First-principles data

1. CuInTe2 (P-4m2), sheet, 1 layer: PBE+D3(BJ) formation energy 0.08 eV per atom
2. trigonal ReW3S6Se2 (P3m1, No. 156): LAK (remark: doubtful: it includes the strain energy of another functional's geometry) formation energy -0.61 eV per atom